Computed values

wurtzite CdS, Na interstitial by DFT-HSE06 (remark: a lower state may be missing; this method missed its lab check) -> most positive thermodynamically stable charge state 1 e, minimum stable charge q_min 0.00 e
B-Nb2O5 (C2/c), Cr on the Nb site by DFT-HSE06 (remark: this method missed its lab check) -> most positive thermodynamically stable charge state 1 e, minimum stable charge q_min -2 e
zinc-blende InAs (F-43m), Bi on In's site by r2SCAN+rVV10 with HSE06 band edges (remark: a charge may not be stable; a lower state may be missing; a further charge may be stable; this method missed its lab check) -> most positive thermodynamically stable charge state 2 e
rutile MgF2, C interstitial by DFT-HSE06 (remark: a lower state may be missing; a further charge may be stable; this method missed its lab check) -> most positive thermodynamically stable charge state 4 e
ZnInGaO4 (R3m), Be on In's site by DFT-HSE06 (remark: the carriers may be the host's own; a charge may not be stable; not checked against measurements) -> most positive thermodynamically stable charge state 3 e
tetragonal perovskite BaTiO3, Cu on the Ba site by DD-RSH-CAM (remark: the perfect host is probably unstable at 0 K; this method missed its lab check) -> most positive thermodynamically stable charge state 1 e, minimum stable charge q_min -1 e
Al7BN8 (Cm), C on the B site, chemically ordered alloy by DFT-HSE06 (remark: this method missed its lab check) -> most positive thermodynamically stable charge state 1 e, minimum stable charge q_min -1 e
beta-Si3N4, Ti on the Si site by r2SCAN with HSE06 band edges (remark: this method missed its lab check) -> most positive thermodynamically stable charge state 0.00 e
GaAl7N8 (Cm), interstitial Mg, an ordered alloy by DD-RSH-CAM (remark: a lower state may be missing; the carriers may be the host's own; a further charge may be stable; this method missed its lab check) -> most positive thermodynamically stable charge state 2 e, minimum stable charge q_min 0.00 e
4H-SiC (P63mc), Cr on C's site, on the 2a site with 4 Si neighbours at a mean 1.89 Å by DD-RSH-CAM (remark: this method missed its lab check) -> most positive thermodynamically stable charge state 3 e
h-BN (P6_3/mmc), C interstitial by DFT-HSE06 (remark: a lower state may be missing; this method missed its lab check) -> most positive thermodynamically stable charge state 2 e, minimum stable charge q_min -2 e
rhombohedral MoS2, W interstitial by DFT-HSE06 (remark: a lower state may be missing; a further charge may be stable; this method missed its lab check) -> most positive thermodynamically stable charge state 2 e, minimum stable charge q_min 0.00 e